Q: What does PBEsol on HSE06 geometries give for silicon-site nickel in Si2N2O in Cmc2_1 (charge -1, spin 3/2, about C1 symmetry, nucleus: Ni with 1 O at 1.78 Å and 3 N at 1.87 to 1.88 Å, part of the defect and with the most spin) (remark: transition-metal guests' couplings missed their lab check; the orbital term is left out, and may be large)?
A: The ⁶¹Ni anisotropic hyperfine coupling (A_∥ − A_iso)/2 is -10.3 MHz.